First-principles data

HISS gives Nb10Si7 in P-31m, no. 162 an electronic DOS in a window of about ±0.4 eV centered on the Fermi energy of 0.365 states/eV per atom.

r2SCAN+SOC predicts that the Bi2In3Ba(001) surface in C2/m, no. 12 (7.9 Å thick film) has a work function φ of 2.84 eV.

MACE-MPA-0 (machine-learned potential) predicts that a neutral Ba vacancy in Fe2BaC2 in I4/mmm, no. 139 (25-atom cell, μi = μi(pure element)) has a formation energy of 0.90 eV.

hybrid DFT (HSE06) predicts that RhSc4Mg3 in P4/mmm, no. 123 (remark: doubtful) has a spin polarisation in the vicinity of the Fermi level of 1.31 %.

BLYP gives a neutral Ta vacancy in WTaSi4 in C2/m, no. 12 (36-atom cell, μi = μi(pure element)) (remark: doubtful: it includes the strain energy of another functional's geometry) a formation energy of 2.88 eV.

DFT (r2SCAN) gives a neutral Pd-on-Fe antisite in Pd7Fe in Fm-3m, no. 225 (iron-rich, 32 atoms/cell) a formation energy of 0.35 eV.

WC predicts that the Zn4CuAu2(0001) surface in R-3m, no. 166 (6.8 Å thick film) (remark: doubtful) has an electronic DOS in a window of about ±0.2 eV centered on the Fermi energy of 0.287 states/eV per atom.

hybrid DFT (HSE06) predicts that V8Cr3W in C2/m has a theoretical band gap of 0.00 eV.

r2SCAN+D3(BJ) predicts that a Sn dopant on a P site in montebrasite (LiHAlPO5) (1 out of 4) has a theoretical widest gap in the density of states around EF of 4.072 eV and a theoretical E_LUMO − E_HOMO of 0.793 eV.

MACE-MPA-0 (machine-learned potential) predicts that ordered B2CSe0.75S0.25 in C2, no. 5 has an atomic volume of 10.0 Å3/atom.

DFT (r2SCAN) gives a neutral Te vacancy (next to 4 Zn) in ordered BeZnS0.5Te1.5 in P-4m2, no. 115 (32-atom cell, μi = μi(pure element)) (remark: doubtful: the cells may differ in a second way, such as a distortion that only some of them made, so their differences needn't come from the stated change) a formation energy of 3.07 eV.

r2SCAN+SOC gives InAu3Pd2 in Fddd, no. 70 an electronic DOS in a window of about ±0.4 eV centered on the Fermi energy of 0.320 states/eV per atom.